Simulation summary

When Sr3P14 (space group P21/c) is calculated with r2SCAN, the phonon mean free path at 50% cumulative lattice thermal conductivity at 300 K (BTE, r2SCAN) is 5.6 nm and the four-phonon scattering fraction for heat-carrying modes at 300 K from the Boltzmann transport equation with r2SCAN is 13.0 %.
We ran r2SCAN on BaSi4O9 (space group P321) and found that its phonon mean free path at 50% cumulative lattice thermal conductivity at 300 K (BTE, r2SCAN) is 20.5 nm and its four-phonon scattering fraction for heat-carrying modes at 300 K from the Boltzmann transport equation with r2SCAN is 5.0 %.
We ran r²SCAN+rVV10 on Y3InTe2 (space group Immm) and found that its phonon mean free path at 50% cumulative lattice thermal conductivity at 300 K (BTE, r2SCAN) is 35.4 nm and its four-phonon scattering fraction for heat-carrying modes at 300 K from the Boltzmann transport equation with r2SCAN is 10.0 %.
We ran r²SCAN+rVV10 on Cu2InTe3 (space group Cc) and found that its phonon mean free path at 50% cumulative lattice thermal conductivity at 300 K (BTE, r2SCAN) is 163.9 nm and its four-phonon scattering fraction for heat-carrying modes at 300 K from the Boltzmann transport equation with r2SCAN is 19.2 %.